Relaxed structures from a DFT study of N on O's site in amorphous In-Ga-Zn oxide (In:Ga:Zn = 4:1:1)

They can include metastable forms and reference structures, such as a clean host or a free molecule. Learned potentials proposed many of the starting structures, and made any amorphous part.

A periodic cell (Ga12In48NO101Zn12, charge +1), relaxed in r2SCAN:
174
Lattice="13.0452 0 0 0 13.0452 0 0 0 13.0452" pbc="T T T"
O 9.553 2.505 0.309
O 9.883 5.468 0.253
O 3.266 8.438 0.251
O 6.033 10.34 0.33
Ga 2.408 12.694 0.323
O 7.545 8.121 0.411
O 5.403 6.017 0.496
O 0.307 6.947 0.537
In 12.543 11.596 0.521
O 12.365 4.312 0.627
O 0.754 9.752 0.583
O 7.002 3.479 0.675
O 8.511 11.295 0.829
O 10.779 8.179 0.895
O 2.53 1.385 0.992
In 6.549 12.221 1.188
Zn 10.645 1.14 1.298
In 4.355 9.942 1.447
O 12.671 1.702 1.495
In 4.424 4.423 1.503
O 2.333 4.488 1.483
In 11.518 6.212 1.464
In 8.76 4.239 1.576
In 1.619 7.998 1.835
O 1.288 12.208 1.813
O 7.541 0.943 1.853
Zn 6.49 6.935 1.881
In 7.932 9.619 1.884
O 4.589 12.004 2.065
Ga 12.406 3.396 2.3
O 11.486 11.162 2.25
O 10.597 3.727 2.63
O 8.025 5.959 2.643
O 6.015 8.742 2.634
Ga 6.483 2.175 2.738
O 4.769 2.753 2.681
In 1.413 1.039 2.823
In 11.201 9.137 2.786
Zn 1.212 10.61 2.796
O 2.956 9.422 2.881
O 12.945 5.234 3.012
O 10.143 0.825 3.155
Ga 1.712 4.824 3.207
O 2.385 6.624 3.22
O 0.247 8.908 3.239
O 7.1 11.293 3.223
O 5.37 5.531 3.257
O 7.761 3.41 3.42
O 10.992 7.008 3.377
O 9.095 9.005 3.531
O 0.722 2.926 3.599
In 8.26 12.986 3.768
In 11.311 12.268 4.004
In 4.535 12.676 3.974
O 6.186 0.906 4.175
In 9.072 6.822 4.226
In 9.777 2.889 4.317
Ga 6.726 4.754 4.303
O 0.069 0.169 4.379
O 2.97 0.922 4.36
In 6.154 9.687 4.466
Zn 3.906 2.74 4.636
O 2.848 4.425 4.631
In 3.947 6.32 4.558
O 1.711 10.884 4.718
In 12.136 5.949 4.805
Ga 3.127 9.506 4.754
O 11.459 10.235 4.778
O 4.447 10.855 5.05
Zn 12.995 2.051 5.175
O 10.352 4.887 5.247
O 4.646 8.215 5.237
O 8.51 1.518 5.327
O 9.519 12.06 5.256
O 7.413 6.051 5.415
In 0.228 9.449 5.428
O 5.843 3.526 5.483
In 9.572 9.912 5.611
O 11.199 2.288 5.73
O 2.112 8.478 5.939
O 12.323 7.685 6.044
O 7.488 10.073 5.951
In 1.306 12.469 6.007
O 9.377 7.812 6.067
In 6.635 1.561 6.207
O 0.46 5.258 6.295
O 5.907 12.6 6.543
O 0.93 1.395 6.703
O 3.589 2.848 6.748
In 9.845 0.826 6.847
O 4.019 5.761 6.766
In 2.226 4.418 6.874
Ga 7.35 11.541 7.028
Zn 4.361 11.578 7.039
In 10.933 3.949 7.135
Zn 0.833 7.064 7.137
O 0.464 10.78 7.241
In 7.952 6.786 7.342
In 4.107 7.819 7.334
O 11.612 12.987 7.394
In 5.294 4.14 7.511
O 2.807 12.557 7.514
In 10.857 7.739 7.621
Zn 2.756 1.465 7.742
O 10.461 9.835 7.69
O 9.438 2.676 7.834
O 8.256 12.935 7.82
O 6.642 2.528 8.035
O 10.008 5.632 8.02
O 4.161 9.866 8.007
Ga 12.812 1.169 8.203
O 6.056 7.712 8.327
O 12.276 2.945 8.413
O 2.262 7.732 8.438
O 6.98 5.241 8.509
In 2.002 9.954 8.505
O 7.444 10.49 8.598
O 12.464 6.837 8.659
In 11.74 11.203 8.656
O 8.989 7.876 8.879
O 1.923 4.734 9.034
In 8.376 3.743 9.203
Zn 5.745 9.59 9.234
O 1.474 1.604 9.252
O 4.418 3.115 9.321
Ga 9.018 9.643 9.373
O 0.24 9.528 9.638
Ga 5.835 2.021 9.653
O 12.678 12.82 9.703
O 5.765 0.238 9.756
In 7.691 12.33 9.8
In 10.997 5.894 9.933
Ga 6.42 6.666 9.887
O 9.844 11.276 9.867
In 0.446 3.405 10.04
In 1.133 6.704 9.98
O 2.651 11.043 10.229
In 1.71 12.902 10.344
O 9.949 4.197 10.499
O 5.031 5.637 10.628
In 3.375 4.22 10.702
O 7.104 2.88 10.802
N 0.676 8.695 10.779
O 6.156 10.829 10.764
O 12.797 5.231 10.962
O 5.687 8.227 10.981
O 7.67 6.082 11.17
O 10.767 7.466 11.204
Zn 11.844 0.444 11.315
O 8.531 9.43 11.288
In 4.78 12.193 11.367
O 8.449 0.057 11.526
O 12.287 2.298 11.484
O 3.282 0.539 11.597
O 2.512 6.09 11.556
O 1.732 3.339 11.777
In 6.396 4.604 12.044
Ga 6.798 9.41 11.975
In 2.095 9.785 11.969
In 4.295 7.079 12.11
O 11.525 10.499 12.098
In 9.642 11.36 12.117
In 10.888 3.687 12.251
In 9.076 7.298 12.334
In 12.188 8.566 12.339
O 0.797 12.856 12.302
O 4.503 3.602 12.496
In 7.709 1.657 12.646
O 5.78 0.572 12.781
Zn 4.151 1.777 12.926
Zn 0.764 1.946 12.886
In 1.113 5.103 12.852
O 3.382 11.194 12.885
O 10.975 12.948 12.901

A periodic cell (Ga12In48NO101Zn12, charge +1), relaxed in HSE06:
174
Lattice="13.0452 0 0 0 13.0452 0 0 0 13.0452" pbc="T T T"
O 3.274 8.453 0.236
O 9.566 2.5 0.297
O 9.885 5.469 0.287
O 6.033 10.332 0.337
Ga 2.39 12.696 0.314
O 7.567 8.116 0.425
O 5.398 6.017 0.503
O 0.326 6.945 0.545
In 12.539 11.584 0.515
O 7.045 3.485 0.64
O 12.368 4.329 0.63
O 0.765 9.76 0.577
O 8.505 11.269 0.81
O 10.823 8.171 0.913
O 2.52 1.381 0.987
In 6.57 12.212 1.19
Zn 10.654 1.141 1.295
In 4.348 9.956 1.433
O 12.672 1.721 1.485
In 4.418 4.437 1.499
O 2.336 4.505 1.478
In 11.535 6.219 1.469
In 8.77 4.23 1.587
In 1.624 8.02 1.823
O 1.279 12.22 1.808
O 7.541 0.935 1.86
Zn 6.492 6.937 1.889
In 7.935 9.615 1.887
O 4.621 11.994 2.061
Ga 12.406 3.404 2.306
O 11.518 11.144 2.257
O 4.798 2.773 2.649
O 10.593 3.696 2.64
O 6.033 8.755 2.648
Ga 6.491 2.163 2.749
O 8.012 5.934 2.674
In 1.391 1.046 2.817
In 11.212 9.124 2.788
Zn 1.197 10.621 2.798
O 2.957 9.445 2.868
O 12.949 5.235 3.027
O 10.139 0.803 3.154
Ga 1.718 4.867 3.193
O 2.407 6.651 3.192
O 0.249 8.901 3.231
O 7.13 11.293 3.214
O 5.367 5.54 3.268
O 7.767 3.396 3.423
O 10.983 6.981 3.387
O 9.111 8.999 3.516
O 0.69 2.908 3.61
In 8.265 12.979 3.775
In 4.498 12.695 3.94
In 11.303 12.25 3.994
O 6.169 0.89 4.172
In 9.063 6.848 4.217
O 2.979 0.968 4.298
In 9.781 2.864 4.324
Ga 6.739 4.761 4.288
O 0.058 0.138 4.379
In 3.948 6.342 4.546
In 6.147 9.725 4.459
Zn 3.898 2.773 4.612
O 2.849 4.457 4.609
Ga 3.119 9.516 4.743
O 1.694 10.877 4.723
In 12.13 5.931 4.82
O 11.458 10.219 4.773
O 4.44 10.879 5.02
Zn 12.966 2.014 5.176
O 4.637 8.233 5.235
O 9.531 12.05 5.241
O 8.495 1.502 5.334
O 10.394 4.837 5.274
O 7.448 6.027 5.424
In 0.223 9.425 5.41
O 5.834 3.527 5.466
In 9.578 9.912 5.611
O 11.169 2.251 5.75
O 2.104 8.48 5.919
O 7.495 10.093 5.933
O 12.309 7.678 6.038
In 1.24 12.421 6.035
O 9.369 7.812 6.064
In 6.611 1.556 6.182
O 0.505 5.289 6.279
O 5.921 12.598 6.578
O 0.887 1.346 6.709
O 3.561 2.871 6.751
O 4.037 5.774 6.756
In 9.822 0.825 6.864
In 2.249 4.459 6.88
Ga 7.353 11.531 7.046
Zn 4.351 11.578 7.017
Zn 0.824 7.076 7.136
In 10.91 3.92 7.154
In 7.965 6.769 7.346
In 4.107 7.828 7.327
O 0.447 10.754 7.251
O 11.577 12.989 7.43
In 5.301 4.136 7.494
O 2.794 12.555 7.459
In 10.854 7.744 7.613
Zn 2.709 1.457 7.692
O 10.466 9.834 7.675
O 8.287 12.89 7.849
O 9.428 2.665 7.879
O 6.625 2.519 7.997
O 10.023 5.624 8.032
O 4.143 9.864 8.004
Ga 12.794 1.162 8.223
O 6.046 7.699 8.334
O 12.28 2.946 8.416
O 2.263 7.737 8.43
O 6.992 5.236 8.509
In 1.984 9.941 8.517
O 7.429 10.479 8.613
O 12.458 6.866 8.666
In 11.713 11.209 8.654
O 9.001 7.877 8.86
O 1.931 4.744 9.037
In 8.395 3.769 9.229
Zn 5.723 9.586 9.245
O 1.467 1.595 9.251
O 4.457 3.165 9.325
Ga 8.998 9.631 9.385
Ga 5.853 2.041 9.632
O 0.246 9.51 9.665
O 12.677 12.81 9.706
O 5.786 0.265 9.788
In 7.681 12.322 9.811
In 11.019 5.907 9.933
Ga 6.41 6.664 9.89
O 9.848 11.244 9.878
In 0.457 3.414 10.033
In 1.141 6.715 9.98
O 2.61 11.043 10.222
In 1.707 12.905 10.348
O 9.964 4.228 10.519
O 5.035 5.644 10.65
In 3.383 4.233 10.701
O 7.12 2.89 10.788
N 0.682 8.691 10.788
O 6.135 10.839 10.773
O 12.819 5.242 10.944
O 5.682 8.227 10.993
O 7.657 6.08 11.175
O 10.76 7.44 11.236
Zn 11.86 0.462 11.325
O 8.513 9.419 11.284
In 4.801 12.224 11.392
O 8.445 0.045 11.529
O 12.293 2.32 11.482
O 3.281 0.533 11.598
O 2.521 6.098 11.554
O 1.737 3.361 11.765
In 6.393 4.601 12.043
Ga 6.793 9.415 11.977
In 2.092 9.79 11.967
In 4.298 7.079 12.12
O 11.51 10.478 12.127
In 9.646 11.355 12.117
In 10.892 3.694 12.261
In 9.064 7.271 12.338
In 12.191 8.557 12.334
O 0.79 12.855 12.295
O 4.508 3.605 12.499
In 7.721 1.658 12.639
O 5.794 0.573 12.797
In 1.116 5.114 12.842
Zn 4.151 1.779 12.937
Zn 0.773 1.962 12.884
O 3.374 11.204 12.877
O 10.983 12.934 12.9
